Computed values

HSE06 predicts that Tl₂TcCl₄F₂ in C2/m has a calculated Eg of 2.8 eV.